Computed values

Crystal  Symmetry  Case  Method  Remark  Result
cubic C  Fd-3m, cubic  Mg–O complex (Mg_C–O_C), charge +1, spin 3/2, about Cs symmetry, nucleus: C with 3 C at 1.47 to 1.51 Å and 1 Mg at 1.87 Å, 3.27 Å from the atom with the most spin, mean of 2 alike  r2SCAN on HSE06 geometries  the ground state is unsure; in a test radical the isotropic part was over 25% off the all-electron value  carbon-13 contact hyperfine coupling 28.7 MHz; anisotropic ¹³C HFC A_aniso (A∥ = A_iso + 2A_aniso) 18.5 MHz
amorphous SiO2 with 4.1 OH per nm²  -  band of the O-H stretch of OH bonded to Si (2 modes per cell) at the reacting site before the step O-H* + SiMe3(NC4H8) → O-SiMe2(NC4H8)* + CH4, 1.5 nm² cell  rev-vdW-DF2  not checked against measurements; one small patch, and a learned potential made the glass  infrared intensity I_⊥ (per cell, field perpendicular to the surface plane) 100 km/mol
initially bare monoclinic HfO2(-111), then modified (O replaced by 2 Cl: 1.5 per nm²)  -  recoil ejection of HfCl from the surface, kick along the outward normal to the group HfCl as a whole with ligands that it shared with its neighbours, which has 6 Hf-O, 1 Hf-Cl and 1 Cl-Hf bonds to the surface and whose Hf lies 2.49 Å below the highest atom, 1.31 nm² cell at 0 K, one trajectory after a recoil of 24.13 eV, the departing fragment being the kicked atoms with any ligands that hung on them, less any that have broken away  r2SCAN molecular dynamics  -  greatest force pulling the departing fragment back 5.65 eV/Å; rise of the departing fragment at the peak restoring force 0.68 angstrom
monoclinic ZrO2  P21/c  C on O's site next to Ti on Zr's site, charge +1, spin 1/2, on the O site with 3 Zr at a mean 2.09 Å, about C1 symmetry, nucleus: O with 3 Zr at 2.04 to 2.15 Å, 2.85 Å from the atom with the most spin  PBEsol on HSE06 geometries  this charge is never the stable one  ¹⁷O isotropic hyperfine coupling constant -11.7 MHz; anisotropic ¹⁷O hyperfine coupling constant b (A∥ = a + 2b) -4.43 MHz; nuclear quadrupole coupling constant of ¹⁷O 0.57 MHz; integrated spin magnetization in the atom's Voronoi volume 0.034 electrons
M-phase (P21/c) HfO2 (001) film with 6 layers of metal ions and vacuum on both sides  -  bare 2×1 supercell of 53 Å² with 1 Be substituting for Hf and 1 O vacancy, dopants in cation layer 2 from the surface  r2SCAN+rVV10  not checked against measurements  mean CN_eff(Be) 3.8; average Be bond length 1.691 angstrom; mean net atomic charge of Be from Bader analysis 1.75 e; shortest Be–vacancy distance d(Be–V_O) 3.28 angstrom; average change in host bond vectors far from the dopant sites 0.07 angstrom
bare hexagonal La2O3(0001)  -  surface O atom (bonded to 3 La, and to C of the adsorbate; 0.4 Å above the adsorbate-free surface's top heavy atom) beside intact adsorbed hexafluoroacetylacetone (enol), coverage 0.83 per nm²  r2SCAN ΔSCF on r2SCAN+rVV10 geometries  its lab check passed, but had no case like this; a little less sure, as it converged slowly  O 1s core-level binding energy (CLBE, from the surface's pre-adsorption vacuum level, aligned to one measured peak) 535.69 eV
amorphous Al2O3 sandwiched between TaN(001) electrodes with 4.8 additional O atoms/nm²  -  O atom (bonded to 3 Al at 1.75 to 1.80 Å; 2.6 Å from the defect's centre; 4.3 Å into the amorphous Al2O3 from the electrode's outer plane) at interstitial F (2.0 Å into the amorphous Al2O3 from the electrode's outer plane) in a stack  r2SCAN  one small model of the interface; the stack has a lower, rebuilt form  ground-state Bader charge of O -1.73 e; change in the atom's electron count on creating its core hole, for bands within about 1 eV of the Fermi level 0.00
a-SiO2/a-InGaZnO4 stack (model 2)  -  Si atom (bonded to 3 O at 1.62 to 1.63 Å and 1 Si at 2.37 Å; 1.2 Å from the defect's centre; 5.2 Å into the amorphous SiO2 from the interface) at an O vacancy (charge 0; 5.7 Å into the amorphous SiO2 from the interface) in a stack  r2SCAN ΔSCF on HSE06 geometries  atoms' shifts narrowly missed their lab check; one small model of the interface; the frozen core made Si's shifts 12% too large in test molecules  change in the same atom's Si 2p binding energy on introducing the defect -0.71 eV
amorphous ternary oxide containing gallium and zinc in a mole ratio of 5 to 1  -  Ga atom (bonded to 4 O; 3.74 Å from the defect) at an O vacancy (charge 0; the missing O was bonded to 3 Ga and 1 Zn; nearest metals Ga at 1.4 Å, Ga at 1.8 Å, Zn at 2.6 Å, Ga at 2.8 Å and Ga at 3.5 Å)  r2SCAN  such values missed their lab check; a learned potential made the glass; includes a lasting rearrangement of the glass  ⁷¹Ga C_Q -22.0 MHz; η_Q 0.17
bare β-Ga2O3(010)  -  ordered monolayer of the carboxylic acid C19H38O2 (R-COOH → RCOO* + H*, R = octadecyl, H* on a surface anion), 4.37 molecules per nm², 3 per cell  BEEF-vdW on rev-vdW-DF2 geometries  not checked against measurements; the uncoated surface has a lower, rebuilt form  monolayer formation energy per molecule from the uncoated substrate and the vapor (negative values favorable) -3.31 eV
2×1-reconstructed Si(100) slab with both atoms of every dimer singly Br-terminated  -  C atom (in CH3; bonded to 3 H, and to Si of the surface) of reacted GaMe3 (split into C2H6BrGa (with Br from the slab, with no bond to the surface) and CH3 (on Si)), θ = 0.85 nm⁻²  PBEsol ΔSCF on r2SCAN+rVV10 geometries  its lab check passed, but had no case like this; other products may be lower  C 1s core-level binding energy (CLBE, from the surface's pre-adsorption vacuum level, aligned to one measured peak) 288.93 eV
aqueous cleavage of the Ge-H bond of GeH2(GeH3)-H (a cluster model of germanium) by F⁻ with NH4⁺  -  adduct-free direct pathway, 1 M etchant as a preformed complex, 3 added explicit waters  ωB97M-V/C-PCM//B3LYP-D4  this method missed its lab check; ωB97M-V's barriers for Ge and SiGe are far above those from measured etch rates  effective activation Gibbs energy at 25 °C (maximum rise above the lowest preceding minimum, reactants included) 153.8 kJ mol⁻¹; log10(k_Eyring/s⁻¹) per bond at 25 °C with 1 mol/L pre-associated etchant -14.2
corundum (Al2O3)  -  Ta interstitial defect, charge +2, spin 1/2, about Ci symmetry, nucleus: Al with 6 O at 1.77 to 2.22 Å, 2.33 Å from the atom with the most spin, mean of 2 alike  r2SCAN on HSE06 geometries  this charge is never the stable one  ²⁷Al nuclear quadrupole coupling constant (NQCC) -11.3 MHz; integrated spin magnetization in the atom's Voronoi volume 0.005 electrons
BaTiO3 (perovskite, 8 f.u. cell, 1 C in place of Ti)  -  SG R3m, relaxed to stress = 0, a_pc ≤ b_pc ≤ c_pc, 1 domain, 0 K, const. strain  LDA  the same calculation in r2SCAN+rVV10 missed its lab check; functionals give different forms of the perovskite cell; the cell is polar, so this may be a frozen ferroelectric's response  lowest principal static dielectric constant 48.7; intermediate principal value of the static permittivity tensor 75.8; max. principal static k-value 75.8
gaseous GaBr3(CO)  -  name: tribromo(carbonyl)gallium  binary-encounter-Bethe (BEB) theory on Hartree-Fock orbitals with an ωB97M-V threshold  this method missed its lab check  maximum total electron-impact ionization cross section 16.2 Å²
gallium nitride GaN  -  Sn–F complex (Sn_Ga–F_i), charge +1, C1 symmetry, local vibrational mode: the 3rd highest of 3, mainly a stretch of Ga-F, in a phonon gap  r2SCAN  its lab check passed, but had no case like this  harmonic vibrational frequency 441 cm-1; mode wavenumber in the harmonic approximation (one N 2.17 Å from the defect's F labelled as ¹⁵N rather than ¹⁴N) 435 cm-1